| crystal | symmetry | system | theory | remark | result |
|---|---|---|---|---|---|
| GaCu2BSe4 | I-4, no. 82 | - | r²SCAN+rVV10 | - | energy of the cheapest swap of two unlike atoms 0.39 eV |
| AuCu2Th2 | P4/mbm, no. 127 | - | r2SCAN | - | formation energy -0.33 eV/atom |
| schmitterite (UTeO5) | - | (100) surface plane | r²SCAN+D3 | the crystal distorts in a learned potential | semilocal ionisation energy 6.62 eV; semilocal electron affinity 4.29 eV |
| AlGa2InO6 | Pna21, no. 33 | - | r2SCAN | - | density 5.78 g/cm³; energy above competing phases 34 meV/atom; cohesive energy 5.15 eV/atom |
| SnTa(201) surface | P213, no. 198 | - | r2SCAN | - | surface energy 1.45 J/m2 |
| Y2Te2Se | R-3m, no. 166 | - | r²SCAN+rVV10 | - | volume 32.0 Å³/atom |
| BiScCa | I4/mmm, no. 139 | - | r2SCAN | the magnetic order is undecided | magnetic moment 0.26 μB/atom |
| Zn31CaO16Se16 | C2, no. 5 | - | r²SCANh | - | formation energy -1.22 eV/atom |
| CoFeSi | P-3m1, no. 164 | double counting: fixed, kelvin: 600 | r²SCAN+DMFT at 600 K with a fixed double counting | - | magnetic ions' share of the states at the poorer edge of the gap by DMFT, taken as 0 if there is no gap or a wide band sets it 0.00 % |
| Cd4TeS3 | Pmn21 | - | r²SCAN+rVV10 | - | flatness of the equilibrium shape 1.037; share of the equilibrium shape on its main form of face 24 %; mean surface energy of the equilibrium shape 0.53 J/m²; formation energy of a 5 nm particle -0.586 eV per atom |
| IrGe(001) surface | Pnma, no. 62 | - | PBEsol | - | work function 4.65 eV |
| Ni2ZrSi2 | I4/mmm, no. 139 | - | r2SCAN | - | density 6.48 g/cm³; energy above competing phases -43 meV/atom; cohesive energy 5.70 eV/atom; states at Fermi level 0.51 per eV per atom |
| GeIr2O6(11-1) surface | C2/m, no. 12 | - | r²SCAN+rVV10 | - | surface energy 1.77 J/m2 |
| Ga2GeSe | I-42d, no. 122 | - | HSE06 | - | formation energy -0.35 eV/atom |
| Gd2Hg | I4/mmm | (110) surface | RPBE | on (110), next to Gd | barrier to splitting gaseous NH3 in RPBE 0.28 eV; barrier to splitting adsorbed NH3 in RPBE 0.87 eV; transition-state energy for splitting NH3 in RPBE 0.28 eV; energy of NH3's fragments side by side in RPBE -1.67 eV |
| CuAlTeSe | Cc | (010) surface | r2SCAN | - | semilocal electron affinity 3.72 eV; semilocal ionisation energy 5.23 eV |